First-principles data

formula & symmetry & functional & result \\
\hline
Ca3Mg2Fe(CO3)6 & P-1 & r2SCAN+U & highest spin moment in any atom-centred sphere 3.48 μB \\
LaIrPtGe$_{2}$ & P4/nmm & DFT-r2SCAN & mean La Bader volume 20.4 Å^3; mean Ir Bader volume 21.4 Å^3; mean Pt Bader volume 23.1 Å^3; mean Ge Bader volume 15.0 Å^3 \\
Na4Rh3TcS8 & R-3m & DFT-r2SCAN & distance between the nearest rhodium and sulfur atoms 2.41 angstrom; distance between the nearest technetium and sulfur atoms 2.44 angstrom; distance between the nearest sodium and sulfur atoms 2.82 angstrom \\
MgZnMoO$_{4}$ & Imma & r2SCAN+U & highest spin moment in any atom-centred sphere 1.06 μB; mean spin splitting ⟨ΔE$_{s}$⟩ of the filled bands (topmost 1 eV) 0.039 eV; average spin splitting in the lowest 1 eV of unoccupied states 0.002 eV; stabilization energy of the best altermagnetic state over the best competing magnetic state 0.1 meV per magnetic atom \\
Ba$_{2}$PdAg & P4/mmm & DFT-r2SCAN & absorption cross section per unit volume of a small sphere in water from 400 to 700 nm 17 μm²/μm³; absorption cross section per unit volume of a small sphere in water from 700 to 1350 nm 9.9 μm²/μm³ \\
Sr$_{2}$CrNbO$_{6}$ & C2/m & r2SCAN+U & cell volume per atom 12.3 A^3/atom \\
Cs$_{2}$Li$_{3}$AlO$_{4}$ & Ibam & DFT-r2SCAN & energy offset between the first and second valence bands 0.07 eV \\
Ba$_{2}$GeTe$_{2}$F$_{2}$ & P$\bar{4}$m2 & DFT-HSE06 & calculated smallest direct band-gap energy E$_{g}$,dir 1.63 eV; calculated SOC-corrected band gap 0.86 eV; calculated minimum vertical band gap in the presence of SOC 1.58 eV \\
YWN$_{3}$ & C2/c & DFT-r2SCAN & elastic stiffness C11 117 GPa; elastic stiffness C12 42.7 GPa; elastic stiffness C13 67.3 GPa; elastic stiffness C22 94.0 GPa; elastic stiffness C23 44.5 GPa; elastic stiffness C33 263 GPa \\
W$_{2}$Al & P$\bar{3}$m1 & DFT-r2SCAN & R(450 nm) 50 %; R(550 nm) 49 %; R(633 nm) 45 %; R(650 nm) 44 % \\
V2CuZn & Pmma & DFT-r2SCAN & plasma frequency ω$_{p}$ 5.18 eV; rms Fermi velocity ⟨v_F²⟩^(1/2) 4.87 ×10⁵ m/s; λ × ρ$_{0}$ 9.69 ×10⁻¹⁶ Ω m²; minimum plasma frequency 4.21 eV; max. plasma freq. 5.84 eV; ρλ along the most favorable axis 7.40 ×10⁻¹⁶ Ω m² \\
Y$_{3}$MgNi$_{14}$ & R3m & DFT-r2SCAN & 4d-projected electron count per Y site in the occupied bands 2.4; occupied Y 4d band centre relative to E$_{F}$ -2.79 eV; 3d-projected electron count per Ni site in the occupied bands 8.9; occupied Ni 3d band centre relative to E$_{F}$ -1.95 eV \\